Calculated properties

amorphous In-Zn oxide (In:Zn = 1:3), O atom (bonded to 1 In and 3 Zn; 3.03 Å from the defect) at interstitial H (charge -1; as H on metal; nearest metals Zn at 1.6 Å, Zn at 2.4 Å, Zn at 2.4 Å, Zn at 2.7 Å and Zn at 3.2 Å) by LAK on r2SCAN geometries (remark: such values missed their lab check; a learned potential made the glass; usually not the lowest form at this charge; includes a lasting rearrangement of the glass) => NQCC C_Q for ¹⁷O 1.35 MHz